Formula	Case	Theory	Remark	Result
amorphous oxide with a metal composition of In:Ga:Zn = 1:3:6	metal atom (of those within 4 Å) whose 1s level changes most at an O vacancy (charge +2)	r2SCAN meta-GGA	such values missed their lab check; a learned potential made the glass; some sites aren't minima in HSE06; some sites include a lasting rearrangement of the glass	size of the quadrupole coupling C_Q of ⁶⁷Zn (mean over 24 sites where that is Zn) 44.4 MHz; size of the quadrupole coupling C_Q of ⁶⁷Zn (lowest of 24 sites where that is Zn) 12.5 MHz; size of the quadrupole coupling C_Q of ⁶⁷Zn (highest of 24 sites where that is Zn) 58.7 MHz; scatter (1σ) of the size of the quadrupole coupling C_Q of ⁶⁷Zn (over 24 sites where that is Zn) 14.4 MHz; size of the quadrupole coupling C_Q of ⁶⁷Zn (mean over the 17 sites where it's bonded to 3 O) 52.5 MHz; size of the quadrupole coupling C_Q of ⁶⁷Zn (mean over the 7 sites where it's bonded to 4 O) 24.6 MHz
amorphous oxide with a metal composition of In:Ga:Zn = 1:1:2	metal with a share of the trapped electrons at interstitial H (charge -1; with two electrons trapped on metals)	LAK on r2SCAN geometries	such values missed their lab check; a learned potential made the glass; some sites may ionize in a larger cell; most sites include a lasting rearrangement of the glass; most sites are probably less stable than at charge +1	size of the quadrupole coupling C_Q of ⁶⁷Zn (mean over 11 sites where that is Zn) 22.3 MHz; size of the quadrupole coupling C_Q of ⁶⁷Zn (lowest of 11 sites where that is Zn) 12.4 MHz; size of the quadrupole coupling C_Q of ⁶⁷Zn (highest of 11 sites where that is Zn) 31.1 MHz; scatter (1σ) of the size of the quadrupole coupling C_Q of ⁶⁷Zn (over 11 sites where that is Zn) 6.5 MHz
a-In-Zn-O (cation ratio In:Zn = 1:1)	metal with a share of the trapped electrons at an O vacancy holding one H (charge -1; with two electrons trapped on metals)	LAK on r2SCAN geometries	such values missed their lab check; a learned potential made the glass; most sites may ionize in a larger cell; most sites are probably less stable than at charge +1	size of the quadrupole coupling C_Q of ⁶⁷Zn (mean over 7 sites where that is Zn) 21.0 MHz; size of the quadrupole coupling C_Q of ⁶⁷Zn (lowest of 7 sites where that is Zn) 9.4 MHz; size of the quadrupole coupling C_Q of ⁶⁷Zn (highest of 7 sites where that is Zn) 43.0 MHz; scatter (1σ) of the size of the quadrupole coupling C_Q of ⁶⁷Zn (over 7 sites where that is Zn) 10.8 MHz
reduced-density amorphous InGaZnO₄ (ρ = 5.24 g cm⁻³)	metal with a share of the trapped electrons at an O vacancy holding one H (charge -1; with two electrons trapped on metals)	LAK on r2SCAN geometries	such values missed their lab check; a learned potential made the glass; some sites may ionize in a larger cell; most sites are probably less stable than at charge +1	size of the quadrupole coupling C_Q of ⁶⁷Zn (mean over 11 sites where that is Zn) 21.6 MHz; size of the quadrupole coupling C_Q of ⁶⁷Zn (lowest of 11 sites where that is Zn) 9.1 MHz; size of the quadrupole coupling C_Q of ⁶⁷Zn (highest of 11 sites where that is Zn) 47.0 MHz; scatter (1σ) of the size of the quadrupole coupling C_Q of ⁶⁷Zn (over 11 sites where that is Zn) 11.2 MHz; size of the quadrupole coupling C_Q of ⁶⁷Zn (mean over the 3 sites where it's bonded to 2 O and 1 H) 27.0 MHz; size of the quadrupole coupling C_Q of ⁶⁷Zn (mean over the 7 sites where it's bonded to 3 O) 15.7 MHz
amorphous oxide with a metal composition of In:Ga:Zn = 1:3:2	nearest metal to an H on metal at an O vacancy holding one H (charge +1)	LAK on r2SCAN geometries	such values missed their lab check; a learned potential made the glass	size of the quadrupole coupling C_Q of ⁶⁷Zn (mean over 4 sites where that is Zn) 21.2 MHz; size of the quadrupole coupling C_Q of ⁶⁷Zn (lowest of 4 sites where that is Zn) 18.4 MHz; size of the quadrupole coupling C_Q of ⁶⁷Zn (highest of 4 sites where that is Zn) 23.5 MHz; scatter (1σ) of the size of the quadrupole coupling C_Q of ⁶⁷Zn (over 4 sites where that is Zn) 2.2 MHz
a-In-Zn-O (cation ratio In:Zn = 1:2)	nearest metal to an H on metal at an O vacancy holding two H (charge 0)	LAK on r2SCAN geometries	such values missed their lab check; a learned potential made the glass; some sites include a lasting rearrangement of the glass	size of the quadrupole coupling C_Q of ⁶⁷Zn (mean over 13 sites where that is Zn) 18.3 MHz; size of the quadrupole coupling C_Q of ⁶⁷Zn (lowest of 13 sites where that is Zn) 8.5 MHz; size of the quadrupole coupling C_Q of ⁶⁷Zn (highest of 13 sites where that is Zn) 29.7 MHz; scatter (1σ) of the size of the quadrupole coupling C_Q of ⁶⁷Zn (over 13 sites where that is Zn) 5.7 MHz; size of the quadrupole coupling C_Q of ⁶⁷Zn (mean over the 9 sites where it's bonded to 3 O and 1 H) 18.9 MHz; size of the quadrupole coupling C_Q of ⁶⁷Zn (mean over the 3 sites where it's bonded to 4 O and 1 H) 17.1 MHz
amorphous oxide with a metal composition of In:Ga:Zn = 3:1:2	nearest metal to an H on metal at an O vacancy holding one H (charge +1)	HSE06 on r2SCAN geometries	such values missed their lab check; a learned potential made the glass; some sites include a lasting rearrangement of the glass	size of the quadrupole coupling C_Q of ⁶⁷Zn (mean over 9 sites where that is Zn) 18.8 MHz; size of the quadrupole coupling C_Q of ⁶⁷Zn (lowest of 9 sites where that is Zn) 7.4 MHz; size of the quadrupole coupling C_Q of ⁶⁷Zn (highest of 9 sites where that is Zn) 35.0 MHz; scatter (1σ) of the size of the quadrupole coupling C_Q of ⁶⁷Zn (over 9 sites where that is Zn) 8.0 MHz